Calculated properties

[DFT (r2SCAN)] Al2O3 (space group Cmc2_1), +2% biaxial strain in the (001) plane: strain energy per atom = 7.881 meV atom⁻¹, average of the two in-plane principal stresses (tension taken as positive) = 5.038 GPa